Calculated properties

Formula, Symmetry, Case, Theory, Remark, Result, experiment
Li₄CaAs₂, "R3̄m, #166", -, r²SCAN+rVV10, -, shear modulus μ 38 GPa; modulus of elasticity 88 GPa, -
Ba₃Ga₂N₄, "Pnna, #52", -, "r²SCAN+U, at the ground state's structure", -, estimated energy of the trivalent cerium 5d state below the bottom of the conduction band 0.12 eV, -
Zr3Te, I-4, (001) surface, r²SCAN, -, surface energy γ 1.28 J/m^2, -
Sc₃Hf₆Co₈, "I4/mmm, #139", -, r²SCAN, -, volume 16.4 A^3/atom, -
La₂BiO₂, "P2₁/c, #14", -, r²SCAN, -, volume 23.9 A^3/atom, -
PbGe₂₄Si₁₁O₇₂, "P1, #1", -, r²SCAN, -, theoretical bandgap 3.29 eV, -
selenious anhydride (SeO₂), "Pna2₁, #33", -, vdW-DF-cx, -, ρ 3.94 g/cm^3; energy above the convex hull of competing phases 38 meV per atom, "SeO2 (selenolite, tetragonal, P42/mbc): density 4.161 g/cm³ (299 K, X-ray diffraction)"
BaIr2Al9, P6/mmm, -, r²SCAN, -, total magnetic moment per atom 0.00 μ_B/atom, -
Os₅Si₄, "R3̄m, #166", -, r²SCAN, -, shear modulus μ 106 GPa; modulus of elasticity 281 GPa, -
CaGe, "Cmcm, #63", -, r²SCAN, -, "surface energy of the most stable facet and termination 0.53 J/m^2; Φ (lowest-energy face, lowest-energy termination) 2.00 eV", -
double perovskite Sr₂CdTeO₆, -, -, r²SCAN, -, ρ 6.16 g/cm^3; energy above the convex hull of competing phases -31 meV per atom; atomization energy per atom 4.57 eV atom⁻¹, -
Ba₃Sr₃RhSb₂, "P6̄2m, #189", -, r²SCAN, -, max. atomic moment 0.41 μ_B; J_s 0.00 T; abs((N_↑ − N_↓)/(N_↑ + N_↓)) at E_F 0.00 %; energy change from FM to the most stable non-FM ordering -135 meV per magnetic atom, -
Ba2SrAs2, P21/c, -, r²SCANh, -, volume 41.4 A^3/atom, -
CaLaAlO₄, "I4mm, #107", -, HSEsol, -, theoretical bandgap 4.50 eV, -
(010) Rb₂CdO₂ surface, "Pbcn, #60", -, r²SCAN+rVV10, -, surface energy γ 0.57 J/m^2, -
Tm2(CN2)3, R-3c, -, HSE, -, volume 15.5 A^3/atom, -
GeMoO₄, "Cmmm, #65", -, r²SCAN+U, -, heat of formation -1.96 eV atom⁻¹, -
La3SnC, Pm-3m, (110) surface, r²SCAN+rVV10, perhaps lowered by a distortion, surface energy γ 0.99 J/m^2, -
Na₇C₁₈(BH₄)₃, "P3m1, #156", -, r²SCAN+rVV10, -, shear modulus μ 54 GPa; modulus of elasticity 132 GPa, -
SrCu₂GeSe₄, "I222, #23", -, r²SCAN+rVV10, -, volume 23.5 A^3/atom, -
Ba₃P₂Te₆, "R3̄c, #167", -, r²SCAN, -, ρ 4.73 g/cm^3; energy above the convex hull of competing phases 140 meV per atom; atomization energy per atom 3.45 eV atom⁻¹, -
germanium disulphide (GeS₂), "Pm, #6", -, r²SCAN+rVV10, -, ρ 3.41 g/cm^3; energy above the convex hull of competing phases 61 meV per atom; atomization energy per atom 3.74 eV atom⁻¹, "GeS2 (phase not stated): density 2.94 g/cm³ (287 K), cohesive energy 3.63 eV per atom (heats of formation)"
Li₂BaGeS₄, "I4̄2m, #121", P_S defect, "the study of a defect (r²SCAN, against HSE06's band edges)", -, mid-gap defect formation energy in the most favourable chemical-potential limit 1.78 eV; acceptor PL peak energy 1.18 eV, -
Ca₂WTeO₈, "I4̄, #82", -, r²SCAN, -, shear modulus μ 39 GPa; modulus of elasticity 102 GPa, -